When a Ga vacancy paired with substitutional F on the N site (VGa–FN) in gallium(III) nitride (GaN) (charge 0, spin 1/2, about C1 symmetry, nucleus: Ga with 4 N at 1.92 to 1.95 Å, 1.92 Å from the atom with the most spin) is calculated with r2SCAN on HSE06 geometries (remark: the isotropic part lacks core polarization; in a test radical the isotropic part was over 25% off the all-electron value), the A_iso(⁶⁹Ga) is -107 MHz and the dipolar hyperfine coupling T(⁶⁹Ga) (A∥ = A_iso + 2T) is 0.97 MHz.
We ran DD-PBE0 on HSE06 geometries on substitutional Ni on the Ga site (NiGa) in monoclinic gallia (charge -1, spin 1, on the Ga site with 6 O at a mean 2.00 Å, about Cs symmetry, nucleus: Ga with 4 O at 1.80 to 1.88 Å, 3.35 Å from the atom with the most spin, mean of 2 alike) (remark: the isotropic part lacks core polarization) and found that its A_iso(⁶⁹Ga) is 6.80 MHz and its dipolar hyperfine coupling T(⁶⁹Ga) (A∥ = A_iso + 2T) is 0.60 MHz.